Simulation summary

According to PBEsol, zinc-blende SnC has an elastic modulus C44 of 119.0 GPa, a ν (Hill average) of 0.231, a theoretical Vickers hardness (H_v, empirical model) of 13.32 GPa, a longitudinal sound velocity v_l (polycrystalline) of 6.087 km/s, a transverse sound velocity v_t of the polycrystalline aggregate of 3.599 km/s and a Debye temperature from elastic constants of 471.7 K. At the PET-OMat-S (machine-learned potential) level, FeMn2 (P-3m1, #164) shows an elastic modulus C44 of 62.13 GPa, a ν (Hill average) of 0.288, a longitudinal sound velocity v_l (polycrystalline) of 5.260 km/s, a transverse sound velocity v_t of the polycrystalline aggregate of 2.870 km/s and a Debye temperature from elastic constants of 426.7 K. At the MACE-MPA-0 (machine-learned potential) level, CuBe2As2 (P-3m1, #164) shows an elastic modulus C44 of 9.09 GPa, a ν (Hill average) of 0.404, a longitudinal sound velocity v_l (polycrystalline) of 4.439 km/s, a transverse sound velocity v_t of the polycrystalline aggregate of 1.779 km/s and a Debye temperature from elastic constants of 243.8 K. At the PET-OMat-S (machine-learned potential) level, PtCoNi2 (R3m, #160) shows an elastic modulus C44 of 80.12 GPa, a ν (Hill average) of 0.296, a longitudinal sound velocity v_l (polycrystalline) of 5.178 km/s, a transverse sound velocity v_t of the polycrystalline aggregate of 2.788 km/s and a Debye temperature from elastic constants of 401.1 K.